Pd12Zn3In in P4/mmm
functional: DFT-r2SCAN
unscreened free-electron (Drude) plasma energy: 4.98 eV
minimum unscreened plasma energy over polarizations: 4.58 eV
localized surface plasmon resonance quality factor −ε1/ε2 at 633 nm: 0.40
solar absorptance αs (opaque): 32 %
visible transmittance T_vis at a film thickness of 10 nm: 24 %
spectral width of the indefinite-permittivity range: 0.00 eV

ScZr2TiN4 in P2/m
functional: DFT-r2SCAN
lightness (L*): 86
CIELAB a*: -3
CIE b*: 62
CIELAB chroma C*: 62

TlAs4O6Br in P6/mmm
functional: r2SCAN+rVV10
VB1–VB2 splitting: 0.54 eV

C8H20Cu4N2O18P4 in P-1
functional: r2SCAN+rVV10
average N Bader charge: -1.29 e
average H Bader charge: 0.36 e
average Cu Bader charge: 1.28 e
average C Bader charge: 0.10 e
average P Bader charge: 3.64 e
average O Bader charge: -1.39 e

weberite Na2NiCrF7
functional: r2SCAN+U
formation energy: -2.9 eV per atom

Tutton salt Cs2Mn(SO4)2·6H2O
functional: r2SCAN+U shifted to the HSE06 gap
direct optical absorption onset E_onset at 1 μm⁻¹: 7.30 eV
theoretical absorption onset relative to the band gap: 1.88 eV
direct optical absorption onset E_onset at 10 μm⁻¹: 8.73 eV
direct absorption coefficient at 589 nm: 0.00 per μm
theoretical maximum power conversion efficiency of a 0.5 μm thick solar cell from direct absorption: 0.0 %

Ta3Nb2V in C2/m
functional: DFT-r2SCAN
Ta 5d contribution to N(EF) in states per eV per Ta atom: 0.94
Nb 4d contribution to N(EF) in states per eV per Nb atom: 0.96
V 3d contribution to N(EF) in states per eV per V atom: 1.05

CaCu9Zn2 in I4_1/amd
functional: DFT-r2SCAN
Re(ε) at 633 nm: -16
imaginary part of the relative permittivity at 633 nm: 6.6

YNi2B2 in C2/c
functional: DFT-r2SCAN
lightness (L*): 76
CIELAB a*: -2
CIE b*: 6
CIELAB chroma C*: 6

Ca2La3Ni2 in C2/m
functional: DFT-r2SCAN
absorptive part of the interband relative permittivity at 3 eV: 8.4
absorptive part of the interband relative permittivity at 5 eV: 4.2

C2H16N2Na4O16P4Zn in P-1
functional: r2SCAN+rVV10 shifted to the HSE06 gap
index of refraction at 589 nm along a principal axis tilted 38° from a: 1.59
refractive index at 589 nm nearly normal to the ac plane: 1.60
refractive index at 589 nm at 34° to the c axis: 1.61

ZrHTeCl in R3m
functional: r2SCAN+rVV10
distance to the convex hull: 0.0 meV per atom
cohesive energy Ec: 4.33 eV per atom
D_calc: 5.27 g/cm3
formation enthalpy with spin-orbit coupling: -1.299 eV per atom

LaNi5P3 in Cmcm
functional: DFT-r2SCAN
La 5d orbital occupancy per atom: 2.3
centre of gravity of the occupied La 5d states with respect to the Fermi energy: -3.35 eV
La 4f orbital occupancy per atom: 0.2
centre of gravity of the occupied La 4f states with respect to the Fermi energy: -2.16 eV
Ni 3d orbital occupancy per atom: 8.9
centre of gravity of the occupied Ni 3d states with respect to the Fermi energy: -2.44 eV

Ag3AlSn in P2_1/m
functional: DFT-r2SCAN
Ag 4d orbital occupancy per atom: 9.8
centre of gravity of the occupied Ag 4d states with respect to the Fermi energy: -5.34 eV
Al 3p orbital occupancy per atom: 2.3
centre of gravity of the occupied Al 3p states with respect to the Fermi energy: -3.99 eV
Sn 5s orbital occupancy per atom: 1.6
centre of gravity of the occupied Sn 5s states with respect to the Fermi energy: -7.34 eV

Sb3TeCl7 in Cm
functional: r2SCAN+rVV10
average QTAIM atomic volume of Sb: 22.0 Å3
average QTAIM atomic volume of Te: 39.9 Å3
average QTAIM atomic volume of Cl: 33.4 Å3

Sr2SiSe4 in P2_1/m
functional: DFT-HSE06
theoretical minimum direct band gap: 3.18 eV
bandgap calculated with spin–orbit coupling (SOC): 3.07 eV

Hf2ZrPt4Sb4 in I-42m
functional: DFT-r2SCAN
r²SCAN bandgap excluding SOC: 1.27 eV

MnCoZnGa in I-42m
functional: DFT-r2SCAN
formation energy: -0.1 eV per atom

Ti2NiGa in P4/mmm
functional: DFT-r2SCAN
Ti 3d contribution to N(EF) in states per eV per Ti atom: 0.66
Ni 3d contribution to N(EF) in states per eV per Ni atom: 0.48
Ga 4s contribution to N(EF) in states per eV per Ga atom: 0.017
Ga 4p contribution to N(EF) in states per eV per Ga atom: 0.11

MgZr4Ir5 in P4/mmm
functional: DFT-r2SCAN
DOS at EF with SOC: 0.56 per eV per atom
atomization energy per atom with SOC: 6.42 eV per atom

Mo2AlC MAX phase
functional: DFT-r2SCAN
lightness (L*): 73
CIELAB a*: 14
CIE b*: 8
CIELAB chroma C*: 16

Ca3Ni2 in Cmmm
functional: DFT-r2SCAN
density of states at the Fermi level: 0.61 per eV per atom

CuInZrSe3 in Cmcm
functional: DFT-r2SCAN
abs(CQ) for In: 23.8 MHz
highest ν_NQR(In): 3.67 MHz
Vzz at the Zr nucleus: 2.37 ×10²¹ V/m²
asymmetry parameter η of the Zr EFG tensor: 0.99
abs(CQ) for Zr: 10.1 MHz
highest ν_NQR(Zr): 2.68 MHz

Ti2CrIr2AgAl2 in P-4m2
functional: DFT-r2SCAN
formation energy: -0.6 eV per atom